With r²SCAN with HSE06 band edges, we obtain for crystalline Ti on amorphous ZrO2 with 7 O/nm² between them (remark: a learned potential made the glass; doubtful) a p-type Schottky barrier of 4.14 eV.